Formula; Space group; Theory; Remark; Result; experimental value
SrMnSnS4; Fdd2; r2SCAN+rVV10; -; formation energy from the elements -1.25 eV/atom; -
TiCu3(100); Pmmn; r²SCAN; -; surface energy σ 1.94 J m⁻²; -
HgSO4·H2O; Pna21; r2SCAN+rVV10; -; magnetic moment 0.00 Bohr magnetons per atom; -
Al2GeS; I-42d; r²SCAN; -; average volume per atom 21.8 Å³ per atom; -
alpha-Li3AlH6; -; r²SCAN; -; "ρ_calc 1.03 g/cm³; formation energy with respect to competing phases -16 meV/atom; cohesive energy per atom 2.57 eV/atom"; density = 1.02 g/cm³
TiPdGe(20-21); P-62m; r²SCAN; perhaps lowered by a distortion; surface energy σ 1.62 J m⁻²; -
ordered Sr0.5Ca0.5O2; P4/mmm; r²SCAN; -; formation energy from the elements -2.05 eV/atom; -
Sn(SCN)F; Pnma; r2SCAN+rVV10; -; "ρ_calc 3.35 g/cm³; formation energy with respect to competing phases 247 meV/atom; cohesive energy per atom 4.64 eV/atom"; -
orthorhombic BiSbSe3; Pnma; HSE06; -; calculated electronic band gap 1.34 eV; -
Fe6Co(10-17); R-3m; r²SCAN; -; E_vac − E_F 4.89 eV; -
CaLu2O4(001); Pnma; r²SCAN; -; surface energy σ 1.09 J m⁻²; -
Ag3SbO4; P4122; r2SCAN+rVV10; -; "ρ_calc 7.72 g/cm³; formation energy with respect to competing phases 5 meV/atom; cohesive energy per atom 3.77 eV/atom"; -